Calculated properties

gas-phase ion-pair formation e⁻ + MoO2(NMe2)2 → MoO(NMe2)2⁺ + O⁻ + e⁻ by PBE0-D3(BJ)//ωB97X-D3(BJ) (remark: not checked against measurements) -> thermochemical threshold energy at 0 K 11.36 eV
B2 TlY by PBEsol + Boltzmann transport with electron-phonon scattering (remark: the same calculation in r2SCAN missed its lab check) -> phonon-limited resistivity at 295 K 35.3 μΩ cm, electron mean free path at 295 K, as ρλ over the phonon-limited resistivity 5.55 nm
180° (100) wall between ferroelectric domains of Pca21 orthorhombic Hf0.5Zr0.5O2, with the tetragonal pattern kept and the polar layers in register, cations ordered in planes that alternate along c, at -3% biaxial strain across the polar axis by PBEsol (remark: not checked against measurements) -> wall energy 273.7 mJ/m², barrier for the whole wall to move one step (with oxygen staying in its cation tetrahedron) 70.7 mJ/m², change in polarization across the wall (with oxygen staying in its cation tetrahedron) 127.9 μC/cm²
CH3CH2CH2CH(ads) on CoSi2(111) with Si termination by r²SCAN+rVV10//rev-vdW-DF2 (remark: the same calculation in rev-vdW-DF2 missed its lab check) -> formation energy (against CH4(g) and H2(g)) 2.69 eV
RuAl(110) slab, initially bare, with F surface coverage of 23.9 atoms per square nanometre, removal of one surface atom as RuF5(g), 1.00 nm² cell by rev-vdW-DF2//r²SCAN+rVV10 (remark: not checked against measurements; a rebuilt layer, which a real surface needn't reach; an upper bound; r2SCAN+rVV10's magnetism here may be an artefact) -> removal energy (at the easiest site found, with any ligands taken from the surface) 11.61 eV
BN (F-43m, No. 216), O interstitial defect, neutral by PBEsol (partly with r²SCAN force constants) + T-matrix (remark: not checked against measurements; from a small supercell, whose images affect the defect strongly) -> resonant phonon-scattering frequency 6.6 THz
surface-fluorinated bixbyite In2O3(111) (F coverage: 3.4 atoms/nm²), ligand transfer F* + SiHCl(CH3)2 → H* + SiFCl(CH3)2, which hands H to a top In atom (originally bonded to 3 O and 3 F), 1.78 nm² cell by HSE06-D3(BJ)//r²SCAN+rVV10 (remark: not checked against measurements) -> adsorption energy before reaction (negative if bound) -0.58 eV, reaction energy (from the separated reactants to the separated products) 0.11 eV, reaction energy (from the separated reactants to the adsorbed products, before desorption) -0.61 eV, desorption energy of the gaseous product 0.72 eV
otherwise Cl-covered Si(001) with a (2×1) reconstruction, reaction C2H4(g) → C2H4* (addition to dangling bonds; one C atom bonds to each site) at the two atoms of one dimer (bare Ge and bare Ge), 2.36 nm² cell by transition-state theory on rev-vdW-DF2//r²SCAN+rVV10 (remark: r2SCAN+rVV10 missed its lab check on barriers) -> log10 of the rate of crossing the barrier in s⁻¹ (from the gas at 1 Torr, per free site, 600 °C) 4.5, log10 of the rate of crossing the barrier in s⁻¹ (from the gas at 1 Torr, per free site, 800 °C) 4.0, log10 of the rate of crossing the barrier in s⁻¹ (from the gas at 1 Torr, per free site, 1000 °C) 3.7, log10 of the rate constant of crossing the barrier in s⁻¹ (from the adsorbed state, 400 °C) 10.4, log10 of the rate constant of crossing the barrier in s⁻¹ (from the adsorbed state, 600 °C) 10.8, log10 of the rate constant of crossing the barrier in s⁻¹ (from the adsorbed state, 800 °C) 11.1
4H hexagonal NaTaO3, stress-free, space group Cc by r²SCAN+rVV10 (remark: not checked against measurements; the 4H hexagonal cell's phonons weren't tested) -> shortest lattice constant 5.557 Å, middle lattice constant 5.592 Å, longest lattice constant 9.607 Å, volume per formula unit 64.77 Å³, largest displacement from an ideal site 1.19 Å
aqueous conversion of C6H6O7²⁻ (singlet, closed by a hydrogen bond from an acidic OH to another of its oxygens, protonated at alcohol O and carboxyl O) to C6H6O7²⁻ (singlet, protonated at alcohol O and carboxyl O), ligand, in any protonation state: citrate by PBE0-D3(BJ)/SMD//B3LYP-D4 with no outer waters (remark: not checked against measurements) -> standard Gibbs energy change at 25 °C 31.6 kJ/mol
Ru (0001), bare, reaction HfCl4 → HfCl3* + Cl* at a full inhibitor layer of CF3COOH (bound by CF3COOH → C2O2F3* + ½ H2; 6.3 per nm²), less one molecule per cell,, 1.57 nm² cell by r²SCAN+rVV10 (remark: not checked against measurements; includes a rearrangement of the surface; the inhibitors move aside, over an unknown barrier) -> reaction energy (from the separated reactants to the adsorbed products) -1.56 eV
silanol-terminated alpha-quartz SiO2(0001) (9.7 OH nm⁻², all geminal), ordered monolayer of the silanetriol C11H24O3Si (O-H* + R-Si(OH)3 → O-Si(OH)2R* + H2O, R = undec-10-enyl), 4.87 molecules per nm², 1 per cell by rev-vdW-DF2 (remark: this kind of calculation missed its lab check; such tilts were far too large; the silanes aren't cross-linked; includes a rearrangement of the surface) -> tilt of the tails from the surface normal 35 degrees
amorphous Ga-Zn oxide (Ga:Zn = 1:1), Zn atom (bonded to 4 O at 1.91 to 2.02 Å), defect-free, quenched sample 2 by LAK on r²SCAN geometries (remark: such values missed their lab check; a learned potential made the glass) -> quadrupole coupling C_Q of ⁶⁷Zn 21.1 MHz
reaction CH3* → CH2* + H* on Al/Ni-terminated NiAl(110) precovered with 5.3 CH3 per nm², 0.94 nm² cell by r²SCAN+rVV10//rev-vdW-DF2 (remark: the same calculation in rev-vdW-DF2 missed its lab check on clean surfaces' barriers) -> activation barrier from the adsorbed reactant 0.85 eV, reverse activation barrier from the separately adsorbed products 0.57 eV, energy of the transition state less that on the clean surface, both relative to the gas -0.10 eV
bare (110)-oriented molybdenum surface, ordered monolayer of the thiol C18H38S (R-SH → RS* + ½ H2, R = octadecyl), 4.09 molecules per nm², 2 per cell by optB88-vdW on rev-vdW-DF2 geometries (remark: not checked against measurements) -> reaction energy per molecule (from the uncoated surface and the gas, negative if favourable) -4.47 eV
unsupported (101) nanosheet comprising 8 cationic layers of orthorhombic Pca21-Hf0.5Zr0.5O2, polar axis c, Hf and Zr in alternate planes, at -3% biaxial strain, with 1 × (OH⁻ added on the positive face and H⁺ added on the negative face) per 35 Å² cell by r²SCAN+rVV10 (remark: not checked against measurements) -> mean bond length of O bound to 2 cations (at the polarization's negative face) 1.97 Å, mean Bader charge of O bound to 2 cations (at the polarization's negative face) -1.24 e, mean bond length of O bound to 3 cations (at the polarization's negative face) 2.12 Å, mean Bader charge of O bound to 3 cations (at the polarization's negative face) -1.31 e, mean bond length of OH bound to 2 cations (at the polarization's negative face) 2.21 Å, mean Bader charge of OH bound to 2 cations (at the polarization's negative face) -0.70 e